Hf$_5$Al in Cmmm by r2SCAN -> spectral reflectance R(λ) at 450 nm 52 %, spectral reflectance R(λ) at 550 nm 54 %, spectral reflectance R(λ) at 633 nm 61 %, spectral reflectance R(λ) at 650 nm 61 %